Computed values

| compound | functional | remark | Ti_Ru–V_Ru pair migration barrier along [1-100] [eV] | Ti_Ru–V_Ru pair migration barrier along [11-2-2] [eV] | E_m(Ti_i) along [1-100], interstitial or interstitialcy [eV] |
|---|---|---|---|---|---|
| Ti migration along the hcp Ru (11-23)[1-100] symmetric tilt GB | DFT (r2SCAN) | this method missed its lab check | 1.33 | 1.62 | 0.90 |